Simulation summary

| compound | case | theory | remark | result |
|---|---|---|---|---|
| bare TiN(100) | reaction [C4H10Si]H* + MoCl5 → [C4H10Si]MoCl4* + HCl at a full inhibitor layer of butylsilane (bound by SiH3(nBu) → SiC4H11* + ½ H2; 5.6 per nm²), less one molecule per cell,, 1.78 nm² cell, gas at 10 Pa | transition-state theory on rev-vdW-DF2//r2SCAN+rVV10 | not checked against measurements; a lower path may exist; from a constrained structure, not a true saddle; other bonds change too; the adsorbed precursor is ionized, so this holds only at about one per cell; the true top may be higher; with estimated vibrations | log10 of the net rate per site in s⁻¹, ignoring competing reactions (250 °C) -23.7; log10 of the net rate per site in s⁻¹, ignoring competing reactions (400 °C) -18.9; log10 of the net rate per site in s⁻¹, ignoring competing reactions (550 °C) -15.9 |
| Cu(100) (clean surface) | reaction Hf(NMe2)4 → Hf(NMe2)3* + NMe2* (Hf(NMe2)4 = tetrakis(dimethylamido)hafnium) at a full inhibitor layer of butanethiol (bound by BuSH → C4H9S* + ½ H2; 5.9 per nm²), 1.01 nm² supercell, gas pressure 10 Pa | transition-state theory on rev-vdW-DF2//r2SCAN+rVV10 | not checked against measurements; a surface atom is drawn up, over an unknown barrier; from a constrained structure, not a true saddle; its electronic state is in doubt; the final products' energy is unknown; with estimated vibrations | log10 of the net rate per site in s⁻¹, ignoring competing reactions (150 °C) -44.1; log10 of the net rate per site in s⁻¹, ignoring competing reactions (250 °C) -36.7; log10 of the net rate per site in s⁻¹, ignoring competing reactions (350 °C) -31.6 |